First-principles data

- AgSb2AlTe5 (P3m1): rev-vdW-DF2 E_f -0.2 eV atom⁻¹
- NaLiSb2Se4 (Pmm2), -1% [001] uniaxial strain: PET-OMAD-S (machine-learned potential) E(ε) − E(0) 0.249 meV atom⁻¹, applied uniaxial stress (σ > 0 for tension) -0.331 GPa
- NaScO2 (I4_1/amd), under 6 GPa: SCAN theoretical lowest direct band-gap energy E_dir 4.093 eV
- SnSiO4 (P21): MACE-MPA-0 (machine-learned potential) lowest ω_opt(Γ) (< 0 if imaginary) 41.94 cm^-1